First-principles data

1. LiZn3 [P63/mmc], Ag substituting for Zn, 5.56% Ag: r2SCAN meta-GGA cell length a 5.452 angstrom, length of lattice vector c 4.336 angstrom, doped-site bond distance d<sub>avg</sub>, averaged over the 12 nearest neighbours 2.722 angstrom, change in average atomic volume 1.264 %
2. ordered Nb<sub>3</sub>Al<sub>0.5</sub>In<sub>0.5</sub> [Pm-3], Ta atom occupying a Nb lattice site, dopant: Ta, 16.7%: GGA-PBE cell length a 5.260 angstrom, doped-site bond distance d<sub>avg</sub>, averaged over the 14 nearest neighbours 3.049 angstrom, change in average atomic volume 0.127 %